Simulation summary

[HISS] ordered In0.25Al0.75As0.125Sb0.875 (P3m1), point defect P(Sb) (site 6 of 7), 1 out of 28: calculated widest gap near the Fermi level = 0.874 eV, calculated gap between filled and empty levels = 0.874 eV